DFT results

Q: What does transition-state theory on ωB97M-V//r2SCAN+rVV10 give for the reaction O-H* + Ru(EtCp)2 → O-Ru(EtCp)* + EtCpH (Ru(EtCp)2 = bis(ethylcyclopentadienyl)ruthenium) at a full inhibitor layer of butyltrihydroxysilane (bound by Si(nBu)(OH)3 → SiC4H11O3* + H*; 2.8 per nm²) on methylated a-SiO₂ (SiOCH model) with 2.8 Si-CH₃ and 1.4 OH per nm² (A = 1.45 nm², P = 10 Pa) (remark: not checked against measurements; a higher saddle may lie on the way; a lower path may exist; one patch of a glass that a learned potential made; the slab may have a lower form; with estimated vibrations)?
A: The log10 of the rate constant of the reaction from the adsorbed state in s⁻¹ (250 °C) is -24.1.

Task: estimate the transition-state theory on optB88-vdW//r2SCAN+rVV10 result for the reaction Hf(MeCp)2Me(OMe) → Hf(MeCp)2(OMe)* + Me* (Hf(MeCp)2Me(OMe) = methoxo(methyl)bis(methylcyclopentadienyl)hafnium) on clean W(110) (A = 1.13 nm², P = 10 Pa) (remark: r2SCAN+rVV10 missed its lab check on sticking probabilities; a lower path may exist; crowded by its periodic images; the adsorbed molecule has a nearly broken bond; the saddle may be that of another motion).
Answer: log10 of the rate constant of the reaction from the adsorbed state in s⁻¹ (250 °C) 12.4